Calculated properties

Within SevenNet-0 (machine-learned potential), Ce3Tl (Pm-3m) (+1% biaxial strain in the (001) plane) is found to have an energy relative to the unstrained cell of 0.918 meV/atom and a mean in-plane stress, positive in tension of 0.499 GPa.
Within DFT (PBEsol), a 2D slab of tungsten disulfide (WS2) (+2% in-plane uniaxial strain perpendicular to the shortest lattice vector, other dimensions fixed) is found to have an electron affinity of 3.94 eV.
ordered Ga0.75Al0.25N (Pm) (sheared by +4.5% between the [010] and [001] axes) was studied in DFT-LDA, where its mean electron effective mass equals 0.21 m_e.
Within DFT (PBEsol), Ba2ZrTiO6 (Amm2) (+2% biaxial strain in the (001) plane) is found to have a hole mass (harmonic mean over directions) of 1.253 m_e, an energy relative to the unstrained cell of 9.988 meV/atom and a mean in-plane stress, positive in tension of 5.790 GPa.
lithium aluminate (LiAlO2) (P4mm) was studied in HSE06 hybrid DFT, where its computed band gap equals 2.42 eV.
ordered In0.5Al0.25Ga0.25As (Pm) (biaxially strained by +2.25% in the (010) plane) was studied in PBEsol+D3, where its energy relative to the unstrained cell equals 9.652 meV/atom and its mean in-plane stress, positive in tension equals 2.611 GPa.
Within PET-OMat-S (machine-learned potential), Sn3P4 (P6_3/m) is found to have a lowest optical phonon at the zone centre (negative if imaginary) of -113.5 cm⁻¹.
Within DFT (PBEsol), PdSe2 (Pa-3) (-3% uniaxial strain along [111], other dimensions held) is found to have a mean distance to the nearest neighbour of 2.491 Å, a shortest distance from Pd to its first shell of neighbours of 2.527 Å and a longest distance from Pd to its first shell of neighbours of 2.562 Å.